At the LDA level, CaTaNbRu3 [I4/mmm] (remark: doubtful: it includes the strain energy of another functional's geometry) shows an E_f of -0.19 eV atom⁻¹. At the LDA level, Ni3Sn-type AlLa3 [P63/mmc] (remark: doubtful: it includes the strain energy of another functional's geometry) shows an E_f of -0.19 eV atom⁻¹. According to GAM, rhombohedral Cd2MgS4Zn [R3m] (remark: doubtful: it includes the strain energy of another functional's geometry) has an E_f of -0.68 eV atom⁻¹. At the r2SCAN+SOC level, tetragonal Ba2MgSr [P4/mmm] shows an E_f of -0.03 eV atom⁻¹. According to rVV10, TaRuRh2 [Cmcm] has an E_f of -0.44 eV atom⁻¹. According to LAK, monoclinic HfMoNbO8Ti [P2] (remark: doubtful: it includes the strain energy of another functional's geometry) has an E_f of -3.04 eV atom⁻¹. At the SevenNet-0 (machine-learned potential) level, NiRh3Ag2Cu6 [I4mm] shows an E_f of 0.08 eV atom⁻¹. According to r2SCAN+rVV10, monoclinic MnS4Ti [P2/m] has an E_f of -1.21 eV atom⁻¹.